First-principles data

v2-sregTM predicts that the (100) surface of LaRuAsO [P4/nmm] (8.2 Å film) has a work function φ of 3.68 eV. DFT-r2SCAN gives Pd12AlCd3 [Im-3m] a formation energy from the elements of -0.35 eV/atom. DFT-HSE06 gives orthorhombic HfPd8Al2 [Immm, no. 71] (remark: doubtful: it includes the strain energy of another functional's geometry) a formation energy from the elements of -0.90 eV/atom. DFT-PBEsol predicts that trigonal Cs3Rb3Bi2 [P3m1, no. 156] has a B0 of 10 GPa. PBEsol+DMFT predicts that Hf2Ir2CoNiAl2 [P-4m2] has a largest screened d-shell local moment in the paramagnetic phase of 0.699 μB, a largest unscreened (instantaneous) d-shell local moment of 1.515 μB and a quasiparticle mass renormalization of 1.772. DFT-r2SCAN gives the Te_{Ta} defect in monoclinic GdTaO4 [P2/c, no. 13] (on 1 of 4 sublattice sites) a net magnetic moment of the simulation cell (spin only) of 27 μB and a maximum site-projected spin moment of 6.749 μB. DFT-r2SCAN gives tetragonal CaLaYAg (110) [P4mm, no. 99] (5.1 Å thick layer) a work function φ of 2.75 eV. r2SCAN+rVV10 predicts that the S_{F} defect (2-fold site) in monoclinic YCoF5 [C2/c, no. 15] (on 1 of 20 sublattice sites) has a net magnetic moment of the simulation cell (spin only) of 13 μB and a maximum site-projected spin moment of 2.752 μB. PET-OMAD-S (machine-learned potential) gives monoclinic Hg2Mg3ZnSSe5 [Cm, no. 8] a polycrystalline transverse sound velocity of 1.675 km s⁻¹ and a Debye temperature from elastic constants of 190.4 K. DFT-HSE06 predicts that trigonal GaAl3N3As [P3m1, no. 156] (remark: doubtful: it includes the strain energy of another functional's geometry) has a formation energy from the elements of -0.72 eV/atom. DFT-r2SCAN predicts that matlockite-type BaFBr [P4/nmm] has a unit-cell edge length a of 4.523 Å and a c lattice constant of 7.455 Å. In the lab, BaFBr (P4/nmm) shows a = 4.503, c = 7.435 Å (PbFCl type). DFT (LDA) gives monoclinic Na2HOBr [P21/m, no. 11] (remark: doubtful) a hole effective mass mh* harmonically averaged over directions of 0.884 m0. DFT-HSE06 predicts that tetragonal BaScSn (100) [P4/nmm, no. 129] (5.0 Å thick layer) has a work function φ of 2.69 eV. PBEsol+DMFT predicts that the (110) surface of TiFe2Rh [F-43m] (4.2 Å film) has a largest screened d-shell local moment in the paramagnetic phase of 2.491 μB and a largest unscreened (instantaneous) d-shell local moment of 2.736 μB. DFT-r2SCAN gives the Ag_{Co} defect in tetragonal Co2HfSi2 [I4/mmm, no. 139] (on 1 of 10 sublattice sites) an electronic DOS in a window of about ±0.4 eV centered on the Fermi energy of 0.530 states/eV per atom. SOGGA gives In3Ga2AlP4Sb2 [Cm] a V/N of 25.3 A^3/atom. DFT-PBEsol predicts that orthorhombic In2GaP2Sb [Imm2, no. 44] has a frequency of the lowest Γ-point optical mode (negative values denote imaginary frequencies) of 58.34 cm-1. HISS predicts that cubic NH4At (110) [P-43m, no. 215] (12.3 Å thick layer) has a calculated bandgap energy of 3.56 eV. PET-OMAD-S (machine-learned potential) predicts that rhombohedral InAl3P3Sb (11-20) [R3m, no. 160] (8.1 Å thick layer) has a surface energy of 0.71 J m-2. DFT-r2SCAN gives a neutral Li interstitial in GaB4P5 [R3m] (30-atom cell) a largest host-atom relaxation distance of 0.065 Å. DFT-HSE06 predicts that the Sb_{Cd} defect (site 1 of 2) in monoclinic CdHgSSe [Pm, no. 6] (on 1 of 8 sublattice sites) has a substitution energy of 2.86 eV. r2SCAN+D3(BJ) gives orthorhombic CaZrO3 (010) [Cmcm, no. 63] (15.5 Å thick layer) an ionization energy of 3.14 eV. PET-OMAD-S (machine-learned potential) predicts that La3Ir2PtSn3 [P-62m] has a frequency of the lowest Γ-point optical mode (negative values denote imaginary frequencies) of 69.28 cm-1. DFT-r2SCAN predicts that the V_{Ni}⁰ defect in rhombohedral IrNi3Si4 [R3, no. 146] (32-atom simulation cell, with respect to the elemental phases) has a formation enthalpy of 0.91 eV.